Simulation summary

Q: What does rSCAN give for orthorhombic PbCaBa [Pnma, orthorhombic] (-1.5% biaxial strain in the (100) plane)?
A: The calculated energy gap is 0.4 eV.

Task: estimate the PBEsol result for LaAu2GaO4 [C2/m].
Answer: calculated smallest direct gap 1.106 eV

Task: estimate the rev-vdW-DF2 result for monoclinic Nb₂PtSe₆ [C2/m, monoclinic] (at 2 GPa).
Answer: atomic volume 21 Å³/atom

Q: What does rev-vdW-DF2 give for hexagonal Sb₂Si₃S₉ [P6₃/m, hexagonal] (-2% biaxial strain in the (0001) plane)?
A: The effective mass of electrons is 0.79 m₀.